DFT results

formula	space group	functional	remark	result
IrYO₄	No. 29	DFT (r2SCAN)	-	crystal density 7.79 g cm⁻³; atomization energy per atom 5.85 eV atom⁻¹
MnMo(211) surface	No. 227	DFT (PBEsol)	-	work function φ 4.19 eV
Zn₃Mn₂V₅	No. 123	DFT (r2SCAN)	the magnetic order is undecided	site magnetic moment (max.) 2.39 μ_B; spontaneous magnetization 0.02 T; abs((N_↑ − N_↓)/(N_↑ + N_↓)) at EF 2 %
RuZnAg₂O₄	No. 10	DFT (r2SCAN)	-	magnetic moment 0.00 μ_B/atom
AlLa₃O	No. 221	SCAN	-	calculated band gap Eg 0.00 eV
SrMnC₂O₆	No. 2	r2SCAN+U	-	average volume per atom 11.9 Å3/atom
MoMgO	No. 129	DFT (r2SCAN)	the magnetic order is undecided	magnetic moment 0.02 μ_B/atom
Li₂O(10-10) surface	No. 147	DFT (r2SCAN)	-	VBM depth below vacuum 3.32 eV